Computed values

Task: estimate the r2SCAN+U+rVV10 result for Ni5O8 in R-3m.
Answer: net magnetic moment 0.00 μB per atom

Q: What does HSE06 give for LiSrSb in Pnma?
A: The calculated least direct gap is 1.20 eV and the calculated band gap with spin-orbit coupling is 1.03 eV.

Task: estimate the r2SCAN result for Ag5Au2Al in Pbam.
Answer: formation energy -0.10 eV per atom

Q: What does r2SCAN give for Sc3SiTe2 in C2/m?
A: The density is 4.84 g/cm³, the energy above competing phases is 3 meV/atom, the cohesive energy is 4.75 eV/atom and the states at Fermi level is 0.43 per eV per atom.